Q: What does RPA@r²SCAN give for tetragonal Au2RhTa in P4/mmm, No. 123?
A: The ΔE_f is 0.04 eV atom⁻¹.